Simulation summary

N12 gives a substitutional Cd impurity at the Bi site (CdBi) in Cu4Sn3Bi (Pmm2) (1/4 substitution) (remark: doubtful: it includes the strain energy of another functional's geometry) a ΔE_sub of 0.10 eV. r²SCAN predicts that the (11-20) facet of sodium hydrosulfide (NaHS) (R3m) (15.5-Å-thick slab) has a conduction band minimum below the vacuum level of 1.80 eV. GGA-PBEsol predicts that Al3GaGe4O14 (P1) has an effective mass of electrons of 0.36 m₀. HSE predicts that a (110)-oriented SrCaAg2 surface (P4/mmm) (10.6-Å-thick slab) has an electronic density of states near the Fermi level (within about 0.2 eV) of 0.566 states/eV per atom. r2SCAN+SOC predicts that TaRhP (Pnma) has an electronic density of states near the Fermi level (within about 0.4 eV) of 0.541 states/eV per atom. HSE gives PtFe (Pmma) an electronic density of states near the Fermi level (within about 0.4 eV) of 0.423 states/eV per atom, a spin polarization ratio near the Fermi energy of -49.23 % and a largest local magnetic moment (spin contribution) of 3.474 μB. In the lab, PtFe (CuAuI type, P4/mmm) shows an ordered moment of 2.8 μB (for Fe, 300 K, ordered, moment parallel to c, neutron diffraction). GGA-PBEsol gives a film with its surfaces parallel to the (11-20) planes of PtAg3 (~8 Å thick ({110} of the parent cubic lattice), outermost Ag replaced by Au) a mean nearest-neighbour (NN) spacing of 2.728 Å, an out-of-plane distance between the outermost atoms of 7.026 Å and a d_NN between a substituted site and the rest of the film of 2.737 Å. PET-MAD-S 1.6 (machine-learned potential) predicts that NbMo5W (Pm) has a volume per atom of 16.1 Å³ per atom.